Computed values

When amorphous Si3N4 with one added Pb atom (charge +1, Fermi level at mid-gap, mean over cells' lowest sites) is calculated with DD-PBE0 on r2SCAN geometries (remark: not checked against measurements; a learned potential made the glass; charge or spin leaves the guest in some cells; the guest binds to a flaw of the glass in some cells), the formation energy with μ_Pb set to the energy of an isolated Pb atom is -0.10 eV.
When the gas-phase reaction [Al(NMe2)3]2 → 2 Al(NMe2)3 is calculated with a collision-limit estimate on PBE0-D3(BJ) (remark: not checked against measurements), the log₁₀ of the upper-bound high-pressure-limit rate coefficient in s⁻¹ at 200 °C is -1.9, the log₁₀ of the upper-bound high-pressure-limit rate coefficient in s⁻¹ at 300 °C is 1.9 and the log₁₀ of the upper-bound high-pressure-limit rate coefficient in s⁻¹ at 400 °C is 4.5.